DFT results

a mean-field microkinetic model on RPBE//rev-vdW-DF2 (worse than guessing on published processes) run on thermal ALD of Mo on Mo(110) from Mo(CH2CHCH2)Cp(CO)2, then O3, then H2, doses: 10 Pa for 2 s then 100 Pa for 10 s then 100 Pa for 10 s, with 5 s purges (remark: this model missed its lab check; the precursor already loosens a ligand as it lands; the model has no sink for the precursor's carbon, so any that stays limits growth; saturation is unsure, as dense layers rebuild the surface; no growth of Mo, with solid Mo4O11 favoured; that may be false, as this functional puts deposition too far uphill) finished: net Mo growth per cycle at 100 °C = 0.00 atoms/nm², net Mo growth per cycle at 200 °C = 0.00 atoms/nm²